Calculated properties

crystal, method, remark, result
a-Ge0.22Sb0.2Se0.19S0.39, r2SCAN+rVV10, a learned potential made the glass, average Ge Born effective charge Z* 2.43 e; average S Born effective charge Z* -1.89 e; average Sb Born effective charge Z* 2.67 e; average Se Born effective charge Z* -1.70 e
"a-SiAlOxNy (Si:Al = 63:37, O:N = 63:37)", r2SCAN+rVV10, a learned potential made the glass, average Al Born effective charge Z* 2.81 e; average N Born effective charge Z* -2.21 e; average O Born effective charge Z* -1.87 e; average Si Born effective charge Z* 3.21 e